Computed values

| crystal | space group | case | functional | remark | result |
|---|---|---|---|---|---|
| zirconium orthosilicate | I41/amd | Ru_i diffusion, path: the lowest for long-range travel, charge +1 | HSE06 | a change of spin could lower the barrier; not checked against measurements | migration barrier Em 1.36 eV |
| W2C | P-31m | Y migration by the vacancy mechanism, on W's site, paired with a vacancy of W | optB86b-vdW on r2SCAN geometries | not checked against measurements; activation energies built on it missed their lab check | migration energy along [001] 3.25 eV; upper bound on the migration barrier for three-dimensional diffusion 3.34 eV; highest saddle-point energy for solute jumps, relative to the most stable solute–vacancy pair 1.73 eV |